Computed values

Task: estimate the r²SCAN result for Sr$_3$TeO$_4$Br$_2$ in Amm2.
Answer: EFG V$_{zz}$ (Te) -40.6 ×10²¹ V/m², quadrupole asymmetry parameter for tellurium 0.00, EFG V$_{zz}$ (O) 9.81 ×10²¹ V/m², quadrupole asymmetry parameter for oxygen 0.46, magnitude of e²qQ/h at the O site 6.07 MHz and highest ν$_{NQR}$(O) 1.75 MHz